DFT results

Calculations on the reaction O-B(NMe2)2* + H2O → O-B(NMe2)(OH)* + HNMe2 (co-reactant's ligand exchange; following O-H* + B(NMe2)3 → O-B(NMe2)2* + HNMe2; the grafted B is bonded to one O of the surface) on α-cristobalite SiO2(101) surface with 4.9 single silanol groups/nm² (lateral cell size 1.63 nm²) with RPBE//r2SCAN+rVV10 (remark: not checked against measurements) yield a binding energy of the reactant to the surface (negative if bound) of -0.46 eV, a reaction energy from separated reactants to separated products of -0.91 eV, a reaction energy ΔE at the best site sampled, with reactants and products at infinite separation of -0.99 eV, a net energy change for adsorption plus surface reaction, starting from separated reactants and excluding product desorption of -0.67 eV and an energy change on desorption of the product molecule (adsorbed → gas) of -0.24 eV.
With HSE06-D3(BJ)//r2SCAN+rVV10, we obtain for the etch step (*Si)2(*SiH)SiI + I(g) → (*Si)2SiI2 + *SiH• (I• breaking the Si-Si dimer bond) on dimer-reconstructed Si(100)-(2×1) surface with each dimer atom capped by one H (A = 1.18 nm² per surface cell) (remark: not checked against measurements; without the halogen atom's spin-orbit coupling) an adsorption energy E_ads prior to reaction, with negative values for exothermic adsorption of -0.61 eV.